Calculated properties

Formula & Space group & Theory & Remark & Bulk modulus B [GPa] \\
\hline
MgCdPtO$_{4}$ & #74 & SevenNet-l3i5 (machine-learned potential) & - & 125 \\
Zn$_{2}$Sn$_{2}$AsBiSb$_{2}$ & #5 & SevenNet-l3i5 (machine-learned potential) & - & 41 \\
Ni$_{4}$Mn$_{3}$Cu & #42 & PBEsol & doubtful & 163 \\
HfNiSi & #129 & PET-OMat-S (machine-learned potential) & - & 164 \\
PbSr$_{3}$S$_{4}$ & #123 & PBEsol & - & 55 \\
CuAgB$_{2}$S$_{4}$ & #82 & r2SCAN & - & 110 \\
Cs$_{2}$KNaOAt$_{2}$ & #71 & PET-MAD-S 1.6 (machine-learned potential) & - & 11 \\
ZrTi$_{3}$Ag$_{4}$In$_{4}$ & #215 & SG4 & - & 100 \\
BaSr$_{3}$Zn$_{4}$In$_{4}$ & #6 & PBEsol & - & 40 \\
YGaCO & #166 & MACE-MPA-0 (machine-learned potential) & - & 133 \\
PbMg4Te2Se3 & Cm & r2SCAN & - & 36 \\
Sc$_{2}$ZnHfO$_{6}$ & #146 & MACE-MPA-0+D3(BJ) (machine-learned potential) & - & 159 \\
Ba2PtI & P21/m & PET-MAD-S 1.6 (machine-learned potential) & - & 27 \\
Ba$_{2}$CaAl & #123 & MACE-MPA-0 (machine-learned potential) & - & 17 \\
RbK2P & Fm-3m & PBEsol & - & 17 \\
CuHg$_{2}$GaS$_{4}$ & #82 & PET-OMat-S (machine-learned potential) & - & 60 \\
Hf$_{2}$V$_{2}$CN$_{2}$ & #44 & MACE-MPA-0 (machine-learned potential) & - & 214 \\
TaTiCN & #31 & PBEsol & - & 307 \\
In$_{3}$AlAs$_{3}$Sb & #25 & PBEsol & - & 55 \\
NiBiTe & #31 & PBEsol & - & 87 \\
Mo$_{3}$Co$_{3}$Al$_{2}$ & #155 & HSE06 & - & 223 \\
YTiC & #129 & HSE06 & - & 115 \\
AgCu5 & P4/mmm & HSE06 & - & 117 \\
TlSiP & #160 & PBEsol & - & 63 \\